We ran HISS on orthorhombic In4PAs3 [P222_1, #17] and found that its computed widest gap near the Fermi level is 1.059 eV and its computed gap between filled and empty levels is 1.059 eV.
When P(Se) in hexagonal In2SeS [P-6m2, #187] (with 12.5% phosphorus) is calculated with DFT-HSE06, the computed widest gap near the Fermi level is 0.640 eV and the largest spin moment on one atom is 0.203 μB.